Computed values

oxygen interstitial defect in a-In-Zn-O, In/Zn = 1/1, charge 0, as a peroxide ion, with O bonded to Zn at 1.99 Å, Zn at 2.16 Å, In at 2.21 Å, and O bonded to Zn at 2.12 Å, Zn at 2.19 Å, In at 2.30 Å by r2SCAN meta-GGA (remark: a learned potential made the glass) → r(O–O) 1.489 angstrom, highest harmonic LVM wavenumber of the defect in a rigid host 845 cm⁻¹, ⟨q_Bader⟩ of those O atoms -0.72 e
O₂ interstitial in amorphous InGaZnO₄ with a low mass density of 5.24 g cm⁻³, charge -2, as a peroxide ion, with O bonded to Zn at 2.01 Å, Zn at 2.03 Å, and O bonded to Ga at 1.84 Å by r2SCAN meta-GGA (remark: a learned potential made the glass) → r(O–O) 1.488 angstrom, highest harmonic LVM wavenumber of the defect in a rigid host 879 cm⁻¹, ⟨q_Bader⟩ of those O atoms -0.70 e
self-trapped holes (a peroxide at charge +2) in amorphous Ga-Zn oxide (Ga:Zn = 2:1), charge +2, as a peroxide ion, with O bonded to Zn at 1.96 Å, Ga at 2.02 Å, and O bonded to Ga at 1.88 Å, Zn at 2.01 Å, Zn at 2.45 Å by r2SCAN meta-GGA (remark: a learned potential made the glass; the holes would rather be in the valence band) → r(O–O) 1.486 angstrom, highest harmonic LVM wavenumber of the defect in a rigid host 884 cm⁻¹, ⟨q_Bader⟩ of those O atoms -0.72 e
interstitial O in amorphous In-Ga oxide (In:Ga = 3:1), charge 0, as a peroxide ion, with O bonded to Ga at 1.90 Å, In at 2.24 Å, In at 2.45 Å, and O bonded to In at 2.18 Å, In at 2.28 Å by r2SCAN meta-GGA (remark: a learned potential made the glass) → r(O–O) 1.463 angstrom, highest harmonic LVM wavenumber of the defect in a rigid host 923 cm⁻¹, ⟨q_Bader⟩ of those O atoms -0.71 e
an interstitial O2 molecule in amorphous In-Ga oxide (In:Ga = 2:1), charge -1, as a superoxide ion, with O bonded to In at 2.33 Å, and O bonded to Ga at 2.09 Å, In at 2.27 Å by r2SCAN meta-GGA (remark: a learned potential made the glass) → r(O–O) 1.313 angstrom, highest harmonic LVM wavenumber of the defect in a rigid host 1205 cm⁻¹, ⟨q_Bader⟩ of those O atoms -0.40 e
(O₂)_i in amorphous In–Ga–Zn–O (In:Ga:Zn = 1:3:6), charge 0, as a triplet O2 molecule, with O bonded to no metal, and O bonded to no metal by r2SCAN meta-GGA (remark: a learned potential made the glass) → r(O–O) 1.227 angstrom, highest harmonic LVM wavenumber of the defect in a rigid host 1427 cm⁻¹, ⟨q_Bader⟩ of those O atoms -0.10 e
interstitial O₂ in amorphous In-Zn-O (In:Zn = 1:5), charge -2, as a peroxide ion, with O bonded to Zn at 1.91 Å, Zn at 1.93 Å, and O bonded to Zn at 2.02 Å, Zn at 2.18 Å, Zn at 2.37 Å by r2SCAN meta-GGA (remark: a learned potential made the glass) → r(O–O) 1.483 angstrom, highest harmonic LVM wavenumber of the defect in a rigid host 878 cm⁻¹, ⟨q_Bader⟩ of those O atoms -0.71 e
an interstitial O2 molecule in amorphous Ga-Zn oxide (Ga:Zn = 1:1), charge -2, as a peroxide ion, with O bonded to Ga at 1.91 Å, Zn at 2.04 Å, and O bonded to Zn at 1.99 Å, Zn at 2.00 Å by r2SCAN meta-GGA (remark: a learned potential made the glass) → r(O–O) 1.472 angstrom, highest harmonic LVM wavenumber of the defect in a rigid host 896 cm⁻¹, ⟨q_Bader⟩ of those O atoms -0.71 e